Computed values

When tetragonal Ba<sub>2</sub>Mg<sub>2</sub>TiN<sub>4</sub> [P4<sub>2</sub>/mcm] is calculated with r²SCAN+rVV10, the theoretical E<sub>g</sub> is 1.80 eV.
When trigonal LaCmO<sub>3</sub> [P3m1] is calculated with HSE06, the theoretical E<sub>g</sub> is 5.06 eV.
When orthorhombic CsZnGaF<sub>6</sub> [Imma] is calculated with HSE06, the theoretical E<sub>g</sub> is 6.49 eV.
We ran DD-RSH-CAM with spin-orbit coupling on rhombohedral cesium calcium chloride [R-3c] and found that its theoretical E<sub>g</sub> is 8.95 eV.
We ran HSE06 on orthorhombic K<sub>2</sub>PdAs<sub>2</sub> [Cmcm] and found that its theoretical E<sub>g</sub> is 1.53 eV.
We ran HSE06 on tetragonal NaMn<sub>2</sub>SbTe [I4<sub>1</sub>md] and found that its theoretical E<sub>g</sub> is 1.38 eV.
We ran HSE06 on SrAuF [P4/nmm] and found that its theoretical E<sub>g</sub> is 1.02 eV.
We ran r²SCAN+rVV10 on La2PCl2 [P-3m1] and found that its theoretical E<sub>g</sub> is 0.00 eV.